Within r2SCAN, barium gallium tantalum oxide (Ba4GaTaO8) [Cmmm] is found to have an electron mass (along a) of 0.61 m_e, an electron mass (along b) of 0.72 m_e and an electron mass (along c) of 0.78 m_e.
Within r2SCAN, orthorhombic SnAg3 is found to have a bulk modulus of 90 GPa.
HfGeS [P4/nmm] was studied in HSE06, where its calculated band gap equals 0.00 eV.
Within r2SCAN, V6PtAu intermetallic [Pm-3] is found to have an elastic constant (C11) of 372 GPa, an elastic constant (C12) of 88.2 GPa and an elastic constant (C44) of 79.9 GPa.